- oxidation by aqueous H₂O₂ of the Ge–H bond in SiGe modeled as a Ge(SiH₃)(OH)₂–H cluster, explicit solvation by 3 extra waters, 1 molar etchant, oxidation in more than one elementary step: r²SCAN-D4/SMD//B3LYP-D4 (remark: this method missed its lab check; the change with temperature is unreliable; ωB97M-V's barriers for Ge and SiGe are far above those from measured etch rates) decadic logarithm of the Eyring–Polanyi rate per bond in s⁻¹ at 80 °C with etchant at 1 mol dm⁻³ -4.0
- oxidation of SiH(OH)₂-SiH₃ (a cluster analogue of silicon) at its Si-Si linkage by H₂O₂ plus HCl in aqueous media, stepwise oxidation mechanism, with 3 additional explicit waters, etchant as a preformed complex at 1 M: DLPNO-CCSD(T)/CBS//B3LYP-D4 plus ωB97M-V/SMD solvation (remark: this method missed its lab check; the change with temperature is unreliable) log10 of the reaction rate per bond in 1/s from the Eyring equation at 80 °C with the preassociated etchant complex at 1 M -0.7
- the aqueous cleavage of the Si-Si bond of SiF3-Si(SiH3)(GeH3)2 (a cluster model of SiGe) by F⁻, 3 further explicit waters, etchant at 1 mol/L, associative path: r²SCAN-D4/SMD//B3LYP-D4 (remark: this method missed its lab check; the change with temperature is unreliable) decadic logarithm of the Eyring–Polanyi rate per bond in s⁻¹ at 80 °C with etchant at 1 mol dm⁻³ 6.6
- cleavage of the Si-C bond of SiF₃-C₂H₅ by water in aqueous solution, with SiF₃-C₂H₅ as a cluster model of a low-k film as made or after a plasma, extra explicit H2O: 3, medium: pure water, mechanism: associative: DLPNO-CCSD(T)/CBS//B3LYP-D4 plus ωB97M-V/SMD solvation (remark: this method missed its lab check; the change with temperature is unreliable) per-bond log10 TST rate (rate in s⁻¹) in water alone at T = 80 °C -12.4, per-bond log10 TST rate (rate in s⁻¹) in water alone at T = 160 °C -9.3
- aqueous cleavage of the Si-As bond of SiH2(OH)-AsH2 (a cluster model of arsenic-doped silicon) by water (helped by NH3), 3 added explicit waters, c(etchant) = 1 mol/L, along the associative path: ωB97M-V/C-PCM//B3LYP-D4 (remark: this method missed its lab check; the change with temperature is unreliable) decadic logarithm of the Eyring–Polanyi rate per bond in s⁻¹ at 80 °C with etchant at 1 mol dm⁻³ 3.3
- acid attack by aqueous H₃O⁺ on the silicon nitride model cluster Si(OH)₃-NHSiH₃ with hydrolysis of its Si–N bond, microsolvated with 1 extra H2O, 1 mol·L⁻¹ etchant, associative (via adduct): r²SCAN-D4/SMD//B3LYP-D4 (remark: this method missed its lab check; the change with temperature is unreliable; with so few waters the barrier may be far off; ωB97M-V's Si-N barriers are far below those from measured etch rates) decadic logarithm of the Eyring–Polanyi rate per bond in s⁻¹ at 80 °C with etchant at 1 mol dm⁻³ 8.4, decadic logarithm of the Eyring–Polanyi rate per bond in s⁻¹ at 160 °C with etchant at 1 mol dm⁻³ 7.7
- V-O bond-breaking step in wet etching of V₂O₅ (modeled by the VO(OH)₂-OVO(OH)₂ cluster) by liquid water, pure-water hydrolysis, 3 explicit water molecules added: r²SCAN-D4/SMD//B3LYP-D4 (remark: this method missed its lab check; the change with temperature is unreliable; the metal has fewer neighbors than in many solids, so may react far more easily than its film; the metal may hold too few waters; ωB97M-V's barriers on metals are below measured ones; forms with a further bridge, which can be much lower, were left out) per-bond log10 TST rate (rate in s⁻¹) in water alone at T = 80 °C 4.1, per-bond log10 TST rate (rate in s⁻¹) in water alone at T = 160 °C 3.9
- the aqueous cleavage of the Si-N bond of Si(OPO(OH)2)(OH)2-NHSiH3 (a cluster model of nitride in phosphoric acid) by water (helped by NH3), 3 further explicit waters, etchant at 1 mol/L, associative path: r²SCAN-D4/SMD//B3LYP-D4 (remark: this method missed its lab check; the change with temperature is unreliable; ωB97M-V's Si-N barriers are far below those from measured etch rates) decadic logarithm of the Eyring–Polanyi rate per bond in s⁻¹ at 80 °C with etchant at 1 mol dm⁻³ 4.8
- Si–H bond of the cluster SiH₂(NH₂)–H (hydrogen-rich nitride/polysilazane model) oxidized by aqueous H₂O₂, explicit solvation by 3 extra waters, 1 molar etchant, oxidation in more than one elementary step: ωB97M-V/C-PCM//B3LYP-D4 (remark: this method missed its lab check; the change with temperature is unreliable; probably overstates the barrier, as another protonated group would leave first; probably too high, as this functional overestimates saddles with a long O-O bond) decadic logarithm of the Eyring–Polanyi rate per bond in s⁻¹ at 80 °C with etchant at 1 mol dm⁻³ -1.9
- W-O bond breaking by HF₂⁻(aq) in WO₃ modeled as a WO₂(OH)-OWO₂OH cluster, explicit solvation by 6 further H2O, 1 mol dm⁻³ etchant, mechanism in which the metal first coordinates the new ligand: ωB97M-V/C-PCM//B3LYP-D4 (remark: this method missed its lab check; the change with temperature is unreliable; the metal has fewer neighbors than in many solids, so may react far more easily than its film; the metal may hold too few waters; ωB97M-V's barriers on metals are below measured ones; forms with a further bridge, which can be much lower, were left out) decadic logarithm of the Eyring–Polanyi rate per bond in s⁻¹ at 80 °C with etchant at 1 mol dm⁻³ 3.2
- the aqueous cleavage of the Hf-N bond of HfF3-NH2 (a cluster model of the oxidised surface of a nitride of Hf) by H2O2 (keeping its O-O bond), 3 further explicit waters, etchant at 1 mol/L, a path on which the metal first binds the new group: ωB97M-V/C-PCM//B3LYP-D4 (remark: this method missed its lab check; the change with temperature is unreliable; the metal has fewer neighbors than in many solids, so may react far more easily than its film; the metal may hold too few waters; ωB97M-V's barriers on metals are below measured ones) decadic logarithm of the Eyring–Polanyi rate per bond in s⁻¹ at 80 °C with etchant at 1 mol dm⁻³ 6.4
- Ge-O bond breaking by OH⁻(aq) in GeO₂ modeled as a Ge(OH)₃-OGe(OH)₃ cluster, 6 added explicit waters, c(etchant) = 1 mol/L, along the associative path: LC-ωPBE-D3(BJ)/SMD//B3LYP-D4 (remark: this method missed its lab check; the change with temperature is unreliable) decadic logarithm of the Eyring–Polanyi rate per bond in s⁻¹ at 80 °C with etchant at 1 mol dm⁻³ 10.1